First-principles data

According to rev-vdW-DF2, a parallel bilayer of WSi2N4 in AbBcBbA AbBcBbA stacking (out-of-plane pressure of 4 GPa, stacking labeled bottom to top, anions in uppercase) (remark: not checked against measurements) has an energy (enthalpy) relative to AbBcBbA BcCaCcB stacking of 138.55 meV per unit cell and a vdW gap d_vdW (atomic plane to atomic plane) of 3.143 angstrom. At the r2SCAN meta-GGA level, W substituting for Ni at the (011) twin boundary in MnP-type NiSi (substituting on the most open Ni site, one solute atom per 0.66 nm²) (remark: not checked against measurements) shows an energy change on moving the solute from a substitutional site in bulk NiSi to the segregation site of -0.05 eV. According to optB88-vdW//rev-vdW-DF2, AlI₃ on the Al/Sc-terminated (111) surface of Al₃Sc at an initial Br coverage of 7.7 atoms nm⁻² (cell cross-section 1.16 nm^2) (remark: the same calculation in rev-vdW-DF2 missed its lab check on clean surfaces; it binds differently on the clean surface) has a change in adsorption energy relative to the clean surface (positive = weaker binding) of 1.69 eV. According to PBEsol on r2SCAN+rVV10 geometries, a free-standing (101) film of 6 cation layers cut from tetragonal (P42/nmc) ZrO2 (indexed on a 3.6 × 3.6 × 5.2 Å cell, bare, doped with 2 Lu for Zr and 1 O vacancy per 45 Å² cell, dopants in the outermost cation layer) (remark: not checked against measurements) has a solution energy of Lu taking up bixbyite Lu₂O₃ and giving off monoclinic ZrO₂ of -0.387 eV per Lu and a vacuum-level offset of the doped film minus that of the undoped film (dopant-side face relative to the opposite face) of -0.33 eV. According to optB88-vdW//rev-vdW-DF2, the reaction TiCpCl3(g) + 7/6 Si3H8(g) → TiSi2(s) + 3/2 SiCl2(g) + 5/2 C2H4(g) + 13/6 H2(g) (remark: this method missed its lab check, putting depositions too far uphill) has a reaction energy (electronic) of 2.59 eV, a reaction Gibbs energy at 200 °C with all gaseous species at partial pressures of 1 bar of 0.21 eV, a reaction Gibbs energy at 300 °C with all gaseous species at partial pressures of 1 bar of -0.29 eV and a reaction Gibbs energy at 400 °C with all gaseous species at partial pressures of 1 bar of -0.79 eV. According to r2SCAN meta-GGA, an O atom (neighbours In at 2.08 Å (which has 5 O), In at 2.12 Å (5 O), In at 2.15 Å (6 O); 3.88 Å from the defect) at an O vacancy (charge 0; the missing O was bonded to 3 In; nearest metals In at 1.6 Å, In at 1.7 Å, In at 2.0 Å and In at 3.8 Å) in amorphous oxide of In and Zn in the atomic ratio 5:1 (remark: such values missed their lab check; a learned potential made the glass; the sign means little, as η is near 1) has a ¹⁷O C_Q of -2.60 MHz and an asymmetry parameter of the nuclear quadrupole interaction of 0.84. According to r2SCAN+rVV10, the band of the antisymmetric C-H stretch of CH3 bonded to N (2 modes per cell) at the reacting site after the step NMe2* → NMe* + CH3* (earlier: NMe2 is adsorbed alone) on bare (0001)-oriented Ru (supercell cross-section 1.0 nm²) (remark: the product may have lower forms) has a d_avg of the bonds involved in the stretching mode of 1.095 angstrom and a Cartesian force constant of the bonded pair projected onto the bond axis of 29.2 eV/Å². At the HSE06 hybrid DFT level, the V_C–Sc_Si complex in 4H-silicon carbide (4H polytype, charge 0, spin 1/2, on the hexagonal site of C and the quasi-cubic site of Si, about Cs symmetry, nucleus: Sc with 4 C at 2.13 to 2.91 Å, part of the defect, 2.84 Å from the atom with the most spin) (remark: not checked against measurements) shows an e²qQ/h of ⁴⁵Sc of -6.75 MHz and a nuclear quadrupole coupling asymmetry η of 0.74. At the r2SCAN molecular dynamics level, one impact of a neutral 50 eV Ar atom on uncovered W(110) substrate (incidence: normal, impact parameters: 1.57 Å and 1.69 Å (two first-layer W atoms), slab temperature: 0 K, depth origin: topmost host atom, positive downward) (remark: one trajectory, not a mean) shows an instantaneous penetration depth of the projectile at 28.2 fs of -0.11 angstrom, an instantaneous penetration depth of the projectile at 34.9 fs of 0.51 angstrom, an instantaneous penetration depth of the projectile at 39.4 fs of 0.79 angstrom, an instantaneous penetration depth of the projectile at 49.1 fs of 0.44 angstrom, an instantaneous penetration depth of the projectile at 67.7 fs of -0.82 angstrom and an instantaneous penetration depth of the projectile at 92.3 fs of -2.76 angstrom. According to rev-vdW-DF2, the band of the Si-N stretch of NH2 bonded to Si (2 modes per cell) at the reacting site after the step N-H* + Hf(NMe2)4 → N-Hf(NMe2)3* + HNMe2 on amorphous Si₃N₄ with 4.3 NH₂/nm² and 4.3 NH/nm² (supercell cross-section 1.2 nm²) (remark: such values missed their lab check in r2SCAN+rVV10; one small patch, and a learned potential made the glass; the product may have lower forms) has an intensity-weighted harmonic frequency ΣI_iω_i/ΣI_i of 797 1/cm. According to r2SCAN on HSE06 geometries, the Hf_Zr–C_O complex in baddeleyite (zirconia) (charge +3, spin 1/2, on the O site with 3 Zr at a mean 2.09 Å, about C1 symmetry, nucleus: Zr with 7 O at 2.09 to 2.23 Å, 2.92 Å from the atom with the most spin) (remark: the isotropic part is numerically unsure by about 3 MHz; the isotropic part lacks core polarization; in a test radical the isotropic part was over 25% off the all-electron value) has a ⁹¹Zr isotropic hyperfine coupling constant of -7.20 MHz. At the r2SCAN meta-GGA level, an O atom (bonded to 4 Zn; 3.02 Å from the defect) at an O vacancy (charge 0; the missing O was bonded to 4 Zn; nearest metals Zn at 1.6 Å, Zn at 1.7 Å, Zn at 1.8 Å, Zn at 2.5 Å and In at 3.0 Å) in amorphous oxide of In and Zn in the atomic ratio 1:5 (remark: such values missed their lab check; a learned potential made the glass; it may ionize in a larger cell) shows a ¹⁷O C_Q of 1.64 MHz and an asymmetry parameter of the nuclear quadrupole interaction of 0.14. At the HISS + transition-state theory with a kT/h prefactor level, a Si dangling bond (backed by two Si and one O) near the interface of SiO2 on Si(001) (1.2 Å into the Si from interface 1, total charge 0, reaction: Si-F + H2O → Si-OH + HF) (remark: one path at one site in one model; an end point may not be fully relaxed; not checked against measurements) shows a log10(kf/s⁻¹) with zero-point energy correction at 125 °C of -6.7, a log10(kf/s⁻¹) with zero-point energy correction at 400 °C of 1.5, a log10(k_rev/s⁻¹) with zero-point energy correction at 125 °C of -1.1 and a log10(k_rev/s⁻¹) with zero-point energy correction at 400 °C of 4.9. According to r2SCAN+rVV10 + transition-state theory with a kT/h prefactor, a Si3≡Si• dangling bond near the HfSiO₄/Si(001) interface (0.5 Å into the Si from interface 2, the lower (001) face of Si against HfSiO4, total charge 0, reaction: Si• + HCl → Si-Cl + H) (remark: one path at one site in one model; a route with other bond changes is lower; the released atom ends up bonded, not free; not checked against measurements) has a log10(kf/s⁻¹) with zero-point energy correction at 125 °C of 7.8, a log10(kf/s⁻¹) with zero-point energy correction at 400 °C of 10.1, a log10(k_rev/s⁻¹) with zero-point energy correction at 125 °C of -8.4 and a log10(k_rev/s⁻¹) with zero-point energy correction at 400 °C of 0.5. According to r2SCAN meta-GGA, an O atom (bonded to 1 In, 2 Ga and 1 Zn; 3.41 Å from the defect) at an O vacancy (charge 0; the missing O was bonded to 1 In, 1 Ga and 2 Zn; nearest metals Ga at 1.3 Å, Zn at 1.8 Å, Zn at 1.9 Å, In at 2.4 Å and In at 3.3 Å) in amorphous In-Ga-Zn oxide (In:Ga:Zn = 2:3:1) (remark: such values missed their lab check; a learned potential made the glass; the sign means little, as η is near 1) has a ¹⁷O C_Q of 2.87 MHz and an asymmetry parameter of the nuclear quadrupole interaction of 0.99. At the r2SCAN meta-GGA level, the Oᵢ–C_Ge complex in diamond-cubic germanium (at the measured lattice, charge 0, Cs symmetry, local vibrational mode: the highest of 5, an asymmetric Ge-O-Ge stretch) shows a harmonic wavenumber shift Δν on substituting ¹⁸O for ¹⁶O at the defect's oxygen site of -44.6 1/cm. According to r2SCAN+rVV10, a loss peak (mostly the antisymmetric C-H stretch of CH3 bonded to Si) in the infrared difference spectrum (after less before, reacting groups only, field normal to the surface, 20 cm-1 line width) of the step Cl* + SiMe3* → SiMe3Cl (earlier: SiMe3Cl dissociates at its bond to Cl) on bare (110)-oriented Mo (supercell cross-section 1.1 nm²) (remark: such values missed their lab check in r2SCAN+rVV10; the product may have lower forms) has a ν̃_harm of 3083 1/cm. According to r2SCAN+rVV10, a freestanding (-111)-oriented monoclinic HfO₂ (P21/c) thin film with a thickness of 6 cation layers (2 substitutional Dy (Hf site, second cation layer) and 1 V_O per 44 Å² supercell, clean slab) (remark: not checked against measurements; includes a move of the O vacancy to the surface; the k-mesh can miss a band edge; 4f levels left out) has an electron affinity Eea of the film face nearer the dopant atoms of 2.14 eV and a calculated band gap (counting any surface states) of 4.30 eV. At the HISS level, the Hᵢ–P_Si complex in low quartz (silica) (μ_tot(q = +2) = 0 μB, μ_tot(q = +1) = 1 μB) (remark: it has rearranged away from the named sites; one charge is never the lowest (negative U); the pair isn't bound at some charges) shows a mass-weighted atomic displacement between the relaxed +2 and +1 charge states of 7.27 amu^½ Å and a max. atomic displacement, +2/+1 of 1.04 angstrom. According to LC-ωPBE-D3(BJ)/SMD//B3LYP-D4, B-O cleavage by aqueous OH⁻ etchant in a B(OH)₂-OSi(OH)₃ cluster model of BSG (borosilicate glass) (extra explicit waters: 2, etchant: 1 M, mechanism: associative) (remark: this method missed its lab check) has a ΔGRC relative to isolated reactants (T = 25 °C) of -35.2 kJ mol⁻¹, a free energy of the B–O bond-forming transition state TS1 relative to the isolated reactants at 25 °C of 11.0 kJ mol⁻¹, a free-energy difference at 25 °C (first intermediate, an adduct, minus separated reactants) of 7.4 kJ mol⁻¹, a relative Gibbs energy of the adduct INT2 (25 °C, separated reactants as zero) of -39.2 kJ mol⁻¹, a TS3 free energy vs. free reactants (B-O bond rupture, 25 °C) of 16.9 kJ mol⁻¹ and a ΔG(separated reactants → product complex) at 25 °C of -29.1 kJ mol⁻¹. At the r2SCAN meta-GGA level, Si3Ge (P-4m2) with N on 3.12% of the Ge sites (3.8×10²⁰ cm⁻³) (ordered alloy, periodic array of neutral dopants, at the undoped r2SCAN lattice, site symmetry m, no spin-orbit coupling) (remark: not checked against measurements; another form is close in energy, and other methods may prefer it) shows a total magnetization per dopant atom of 1 μ_B, a magnetisation projected onto the N atom of 0.06 μ_B and a magnetic moment on the atoms neighboring N of 0.23 μ_B. According to r2SCAN meta-GGA, Re on Hf's site in amorphous Hf41Si11N48 (mean over sites) (remark: not checked against measurements; a learned potential made the glass) has a substitution energy with bulk Re and bulk Hf as reference states of 4.03 eV. At the r2SCAN+rVV10 level, the Ge_As defect in ordered AlSb₀.₅As₀.₅ [#115] (alloy with ordered site occupancies) shows a no. of unpaired electrons for defect charge 0 of 1, a no. of unpaired electrons for defect charge -1 of 0.0 and a μ_Ge in the PAW sphere at defect charge state q = 0 of 0.06 μ_B. At the PBEsol + defect scattering theory level, an added Co atom in NiSi2 [Fm-3m] (having taken the site of one Ni, which it pushed off) (remark: not checked against measurements; the real crystal may never be dilute in its defects; less reliable, as a host atom has left its site) shows a dρ_0/dc (c → 0) of 11.3 μΩ cm per at.%. At the HSE06 hybrid DFT level, interstitial Cr in InAl3As4 [P-43m] (an ordered alloy) (remark: a lower state may be missing; less sure for a partly filled d or f shell; a charge may not be stable; this method missed its lab check) shows a (+/2+) thermodynamic transition level above the valence band edge of 0.03 eV and a (+/2+) thermodynamic transition level below the conduction band edge of 2.12 eV. According to optB86b-vdW on r2SCAN geometries, Au migration by the vacancy mechanism in MoC [P-6m2] (on Mo's site, paired with a vacancy of Mo) (remark: not checked against measurements) has an Eb(solute–vacancy), with Eb > 0 for attraction of 1.06 eV. At the optB86b-vdW on r2SCAN geometries level, vacancy-mediated vanadium diffusion in Ta₂AlC [#194] (substitutional on the Al site, paired with V_Al) (remark: the same calculation in r2SCAN missed its lab check) shows an activation energy of diffusion at a fixed vacancy concentration of 1.16 eV. At the HSE06 ΔSCF on r2SCAN+rVV10 geometries level, a surface Al atom (bonded to 3 O, and to F of the adsorbate; 0.3 Å above the adsorbate-free surface's top heavy atom; one of 3 alike) beside the adsorbed product of the step WF5* → WF4* + F* (earlier: WF6 dissociates at its bond to F) on clean α-Al₂O₃(0001) slab (coverage 0.73 × 10¹⁴ cm⁻²) (remark: its lab check passed, but had no case like this; its calibration, in a metal, may not carry over; the product may have lower forms) shows an EB(Al 2p3/2) (adsorbate-free surface E_vac = 0, calibrated to one experimental line) of 79.40 eV. According to ωB97X-D3(BJ), the gas-phase reaction WH₂Cl₃ + H₂ → WH₃Cl₂ + HCl (remark: a structure keeps a stray imaginary mode) has a bond length r(W–Cl) (reactant 1, reacting bond) of 2.26 angstrom, a BO_Mayer(W–Cl) of the reacting bond in reactant 1 of 1.14 and a Hirshfeld charge of W in the first reactant of 0.44 e. At the r2SCAN+rVV10 level, the reaction Zn-O + H2O → Zn-OH + H-O of one molecule with one Zn-O bond in amorphous phase of ZnSnO₃ (single typical site, bond length 2.06 Å, first shell of target Zn: 5 O, of leaving O: 2 Sn and 2 Zn, angles to the bond at O: 104°, 109°, 110°) (remark: not checked against measurements; a learned potential made the glass; other bonds change too; the search is unsure in glasses with a metal; the energy may include a settling of the glass) shows an energy of the molecular precursor state relative to the gas-phase molecule plus the empty glass of 0.90 eV. At the rev-vdW-DF2//r2SCAN+rVV10 level, the etch step *TaOF + *F → TaOF2(g) (the Ta is an adatom, and takes F from the terrace) on Ta(110) with 0.8 F per nm² on its terrace (1.23 nm² cell) (remark: not checked against measurements; its electronic state is in doubt; the product is barely a minimum) shows a surface reaction energy before product desorption of 0.63 eV. According to DFT (PBEsol), the Ruᵢ defect in alpha-quartz germanium dioxide (in the lowest-energy configuration along its migration path) (remark: not checked against measurements) has a ΔV_rel (q = +1, EF = EV) of 10.4 Å³ and an Ω_rel for q = +1 with EF at the conduction-band minimum of 15.4 Å³.